Computed values

Compound; Case; Functional; Remark; Result
initially bare MgO(100), with O replaced by 2 F at 2.8 per nm²; recoil ejection of F from the surface, 1.41 nm² slab at 0 K, F launched along the outward normal from 2.01 Å below the top atom, 4 bonds to substrate Mg; PBEsol on r2SCAN geometries; not checked against measurements; unrelaxed removal energy of neutral F (all atoms fixed) 7.72 eV
bare a-Al2O3; recoil ejection of O from the surface, T = 0 K, cell area A = 1.11 nm², outward recoil ⊥ surface, outermost O bound to 2 substrate Al atoms; PBEsol on r2SCAN geometries; "not checked against measurements; a learned potential made the glass"; unrelaxed removal energy of neutral O (all atoms fixed) 8.73 eV
amorphous HfO2 surface with 6.7 nm⁻² OH, modified by OH→Cl replacement at 5.0 nm⁻²; recoil ejection of HfCl from the surface, HfCl kicked as a whole normal to and out of the surface, 3 Hf-O and 2 Hf-Cl bonds to the surface, Hf lying 2.36 Å below the top atom, 1.19 nm² lateral cell, 0 K; RPBE on r2SCAN geometries; "not checked against measurements; a learned potential made the glass"; rigid separation energy of neutral HfCl from the surface (no atoms relaxed) 16.99 eV
pristine Al(110) after an uptake of 2.2 Br atoms nm⁻²; recoil ejection of Br from the surface, 0.90 nm² slab at 0 K, outermost Br launched along the outward normal, 1 bond to substrate Al; r2SCAN; this method missed its lab check on differences between elements' cohesive energies; unrelaxed removal energy of neutral Br (all atoms fixed) 3.33 eV
initially bare TiN(100), with N replaced by 3 F at 2.8 per nm²; recoil ejection of TiF4 from the surface, TiF4 kicked as a unit along the outward surface normal, shared ligands included, bound by 1 Ti-N and 4 F-Ti bonds, Ti 0.20 Å below the topmost atom, 0.71 nm² supercell, T = 0 K; RPBE on r2SCAN geometries; not checked against measurements; rigid separation energy of neutral TiF4 from the surface (no atoms relaxed) 6.15 eV
initially bare diamond(100), with symmetric dimers (2×1), then modified (added F: 7.9 per nm²); recoil ejection of F from the surface, kick along the outward normal to the F atom, which has 1 F-C bond to the surface and is outermost, 1.01 nm² cell at 0 K; r2SCAN+rVV10 on r2SCAN geometries; the same calculation in r2SCAN missed its lab check on differences between elements' cohesive energies; unrelaxed removal energy of neutral F (all atoms fixed) 5.10 eV
dimerized Si(100) (2×1) carrying 5.1 I atoms/nm² on former H sites of an adlayer of one H per dimer atom; recoil ejection of I from the surface, 1.18 nm² slab at 0 K, outermost I launched along the outward normal, 1 bond to substrate Si; HSE06 on r2SCAN geometries; the same calculation in r2SCAN missed its lab check on differences between elements' cohesive energies; unrelaxed removal energy of neutral I (all atoms fixed) 2.88 eV
pristine W(110) after an uptake of 1.2 H atoms nm⁻²; recoil ejection of WH from the surface, kick along the outward normal to the group WH as a whole with ligands that it shared with its neighbours, which has 10 W-W and 2 H-W bonds to the surface and whose W lies 1.10 Å below the highest atom, 0.85 nm² cell at 0 K; RPBE on r2SCAN geometries; the same calculation in r2SCAN missed its lab check on differences between elements' cohesive energies; rigid separation energy of neutral WH from the surface (no atoms relaxed) 9.93 eV
fluorinated anatase TiO2(101), with 5.2 terminal F and 5.2 bridging F per nm²; recoil ejection of O from the surface, 1.16 nm² slab at 0 K, O launched along the outward normal from 1.99 Å below the top atom, 3 bonds to substrate Ti; PBEsol on r2SCAN geometries; not checked against measurements; unrelaxed removal energy of neutral O (all atoms fixed) 8.89 eV
(100) germanium substrate, originally bare with buckled dimers in a p(2×2) pattern, that has taken up 4.7 × 10¹⁴ HF/cm²; recoil ejection of H from the surface, H bonded to 1 surface Ge atom and 0.16 Å lower than the highest atom, initial velocity along the outward normal, 1.28 nm² supercell, T = 0 K; RPBE on r2SCAN geometries; the same calculation in r2SCAN missed its lab check on differences between elements' cohesive energies; unrelaxed removal energy of neutral H (all atoms fixed) 3.02 eV
β-Si3N4 (10-10), starting from the bare surface, with 3 O in place of 2 N at 3.0 per nm²; recoil ejection of SiO from the surface, kick along the outward surface normal applied to SiO as a unit, bridging ligands included, 2 Si-N, 1 Si-O and 1 O-Si surface bonds, Si 0.88 Å beneath the topmost atom, 1.32 nm² supercell, T = 0 K; RPBE on r2SCAN geometries; not checked against measurements; rigid separation energy of neutral SiO from the surface (no atoms relaxed) 11.93 eV
Si0.5Ge0.5(100) (2×1), H-capped on every dimer atom, with 3.3 nm⁻² of extra O added; recoil ejection of O from the surface, 1.22 nm² slab at 0 K, O launched along the outward normal from 1.36 Å below the top atom, 2 bonds to substrate Si; r2SCAN; not checked against measurements; unrelaxed removal energy of neutral O (all atoms fixed) 8.61 eV
hydroxylated monoclinic ZrO2(-111), with 4.5 bridging OH per nm²; recoil ejection of Zr from the surface, kick along the outward normal to the Zr atom, which has 6 Zr-O bonds to the surface and lies 2.05 Å below the highest atom, 1.33 nm² cell at 0 K; RPBE on r2SCAN geometries; "not checked against measurements; the free atom's calculated spin isn't the real one's"; unrelaxed removal energy of neutral Zr (all atoms fixed) 21.70 eV
rearranged form of bare β-Ga2O3(010); recoil ejection of O from the surface, kick along the outward normal to the O atom, which has 3 O-Ga bonds to the surface and lies 1.53 Å below the highest atom, 1.37 nm² cell at 0 K; PBEsol on r2SCAN geometries; not checked against measurements; unrelaxed removal energy of neutral O (all atoms fixed) 7.25 eV
a-SiO2 with F (reconstructed); recoil ejection of SiF from the surface, entire SiF fragment knocked perpendicularly away from the surface, initially held by 3 Si–O bonds with its Si atom 1.22 Å lower than the highest atom, lateral cell area 1.45 nm², 0 K; PBEsol on r2SCAN geometries; "not checked against measurements; a learned potential made the glass"; rigid separation energy of neutral SiF from the surface (no atoms relaxed) 16.34 eV
HBr-modified a-InGaZnO4 (1.7 HBr per nm² added to the bare surface); recoil ejection of Br from the surface, Br bonded to 1 surface Ga atom and 0.52 Å lower than the highest atom, initial velocity along the outward normal, 1.16 nm² supercell, T = 0 K; RPBE on r2SCAN geometries; "not checked against measurements; a learned potential made the glass"; unrelaxed removal energy of neutral Br (all atoms fixed) 3.45 eV